Simulation summary

When an O atom (bonded to 1 In, 1 Ga and 1 Zn; 3.78 Å from the defect) at interstitial H (charge +1; as a hydroxyl; nearest metals Zn at 2.7 Å, Zn at 2.7 Å, Zn at 2.7 Å, Zn at 3.5 Å and In at 3.8 Å) in low-density amorphous structure of InGaZnO4 at 5.24 grams per cubic centimetre is calculated with DFT-r2SCAN (remark: such values missed their lab check; a learned potential made the glass), the ¹⁷O NMR quadrupolar coupling parameter C_Q is 4.72 MHz and the quadrupolar asymmetry is 0.61.
We ran DFT-r2SCAN on an O atom (bonded to 1 In, 2 Ga and 1 Zn at 1.94 to 2.39 Å) in amorphous In-Ga-Zn-O (In:Ga:Zn = 2:1:1) (defect-free, quenched sample 4) (remark: such values missed their lab check; a learned potential made the glass) and found that its ¹⁷O NMR quadrupolar coupling parameter C_Q is -1.44 MHz and its quadrupolar asymmetry is 0.50.
When an O atom (bonded to 1 In and 3 Zn at 1.93 to 2.20 Å) in amorphous In-Ga-Zn oxide (In:Ga:Zn = 1:3:6) (defect-free, quenched sample 2) is calculated with DFT-r2SCAN (remark: such values missed their lab check; a learned potential made the glass), the ¹⁷O NMR quadrupolar coupling parameter C_Q is -2.20 MHz and the quadrupolar asymmetry is 0.12.
We ran LAK on r2SCAN geometries on an O atom (bonded to 3 In and 1 Ga; 2.87 Å from the defect) at an O vacancy holding one H (charge -1; as H on metal; the missing O was bonded to 3 In and 1 Ga; nearest metals In at 1.6 Å, In at 1.7 Å, In at 2.5 Å, In at 3.3 Å and In at 3.4 Å) in amorphous In-Ga-Zn-O (In:Ga:Zn = 4:1:1) (remark: such values missed their lab check; a learned potential made the glass; it may ionize in a larger cell; metals trap two of the electrons, and in HSE06 such forms are almost never as stable as charge +1) and found that its ¹⁷O NMR quadrupolar coupling parameter C_Q is -1.92 MHz.
We ran DFT-r2SCAN on an O atom (bonded to 2 In, 1 Ga and 1 Zn; 3.63 Å from the defect) at interstitial H (charge -1; as H on metal; nearest metals Zn at 1.9 Å, In at 1.9 Å, In at 2.1 Å, In at 3.2 Å and In at 3.3 Å) in amorphous In-Ga-Zn oxide (In:Ga:Zn = 2:2:1) (remark: such values missed their lab check; a learned potential made the glass; usually not the lowest form at this charge) and found that its ¹⁷O NMR quadrupolar coupling parameter C_Q is -0.89 MHz and its quadrupolar asymmetry is 0.48.
When an O atom (bonded to 4 In at 2.15 to 2.35 Å) (the lower in coupling of 2 such) in amorphous In2O3 (defect-free, quenched sample 1) is calculated with LAK on r2SCAN geometries (remark: such values missed their lab check; a learned potential made the glass), the ¹⁷O NMR quadrupolar coupling parameter C_Q is 2.01 MHz.
When an O atom (bonded to 3 Ga; 3.13 Å from the defect) at interstitial H (charge -1; as H on metal; nearest metals Zn at 1.7 Å, In at 1.9 Å, Zn at 2.3 Å, Zn at 2.9 Å and Ga at 3.1 Å) in amorphous In-Ga-Zn oxide (In:Ga:Zn = 1:1:2) is calculated with HSE06 on r2SCAN geometries (remark: such values missed their lab check; a learned potential made the glass; usually not the lowest form at this charge; includes a lasting rearrangement of the glass), the ¹⁷O NMR quadrupolar coupling parameter C_Q is 5.71 MHz.
When an O atom (neighbours In at 2.12 Å (which has 6 O), In at 2.14 Å (6 O), In at 2.18 Å (5 O), In at 2.28 Å (4 O); 3.66 Å from the defect) at an O vacancy (charge 0; the missing O was bonded to 3 In; nearest metals In at 1.7 Å, In at 2.0 Å, In at 2.6 Å, Zn at 3.3 Å and In at 3.6 Å) in amorphous In-Ga-Zn-O (In:Ga:Zn = 3:1:1) is calculated with HSE06 on r2SCAN geometries (remark: such values missed their lab check; a learned potential made the glass), the ¹⁷O NMR quadrupolar coupling parameter C_Q is -1.19 MHz and the quadrupolar asymmetry is 0.53.